Calculated properties

HSE06 run on As1 Mg2 Sb3 Zn4 in Cm finished: density of states within about 0.4 eV of the Fermi level = 0.091 states/eV per atom
r2SCAN run on Au1 Co3 Fe1 Ti1 in R3m (remark: doubtful) finished: density of states within about 0.4 eV of the Fermi level = 0.766 states/eV per atom, spin polarisation near the Fermi level = -41.61 %, highest zone-centre vibration of the computed cell = 343.4 cm⁻¹, largest spin moment on one atom = 2.877 μB, energy of mixing from TiCo4Au and TiFe4Au in the F-43m structure = -38.43 meV/atom
PBEsol run on Ru2 Si2 Y1 in Fmmm (remark: doubtful: it relaxed to a cell whose proportions differ from the given one's by over 8%) finished: density of states within about 0.4 eV of the Fermi level = 0.503 states/eV per atom, highest zone-centre vibration of the computed cell = 401.2 cm⁻¹
TM run on Se4 Te4 Ti1 W3 in Pmm2 finished: density of states within about 0.4 eV of the Fermi level = 0.395 states/eV per atom
HSE06 run on Si1 Ta1 Zr1 in I4/mmm finished: density of states within about 0.4 eV of the Fermi level = 0.501 states/eV per atom
LDA run on Cr1 Si4 W1 in F222 finished: density of states within about 0.4 eV of the Fermi level = 0.319 states/eV per atom
PBEsol run on Ag1 Ti1 in P-6m2, 1 + 1 superlattice finished: density of states within about 0.4 eV of the Fermi level = 1.163 states/eV per atom, Drude plasma energy (mean over directions) = 4.424 eV, Drude plasma energy (in the basal plane) = 4.409 eV, Drude plasma energy (along c) = 4.454 eV, resistivity times mean free path, ρλ (mean over directions) = 8.218 10⁻¹⁶ Ω m², resistivity times mean free path, ρλ (in the basal plane) = 8.331 10⁻¹⁶ Ω m²
OFR2 run on Nb3In in Pm-3n finished: density of states within about 0.4 eV of the Fermi level = 1.312 states/eV per atom
PBEsol run on Au1 Pt1 in P4/nmm, 2 + 2 superlattice finished: density of states within about 0.4 eV of the Fermi level = 0.915 states/eV per atom, Drude plasma energy (mean over directions) = 5.807 eV, Drude plasma energy (in the basal plane) = 6.261 eV, Drude plasma energy (along c) = 4.770 eV, resistivity times mean free path, ρλ (mean over directions) = 8.021 10⁻¹⁶ Ω m², resistivity times mean free path, ρλ (in the basal plane) = 7.072 10⁻¹⁶ Ω m²
HSEsol run on half-Heusler HfRuSb finished: density of states within about 0.4 eV of the Fermi level = 0.863 states/eV per atom
LDA run on Al1 N1 Ti3 in P4/mbm finished: density of states within about 0.4 eV of the Fermi level = 0.868 states/eV per atom
BEEF-vdW run on Ag3SbO4 in P-43n, +1% uniaxial strain along [110] finished: density of states within about 0.4 eV of the Fermi level = 0.412 states/eV per atom, energy relative to the unstrained cell = 0.116 meV/atom, uniaxial stress, positive in tension = 0.263 GPa
vdW-DF2 run on As7 Ge4 N1 in R3 finished: density of states within about 0.4 eV of the Fermi level = 0.605 states/eV per atom
r²SCAN+D3(BJ) run on Pd3TeS4Se in R3 finished: density of states within about 0.4 eV of the Fermi level = 0.364 states/eV per atom, highest zone-centre vibration of the computed cell = 298.4 cm⁻¹
HSEsol+SOC run on Ba1 Ni4 Si4 Sr3 in I4mm, at 2 GPa finished: density of states within about 0.4 eV of the Fermi level = 0.492 states/eV per atom
HISS+SOC run on Ag1 Au1 Ba1 Ge2 in F222 finished: density of states within about 0.4 eV of the Fermi level = 0.309 states/eV per atom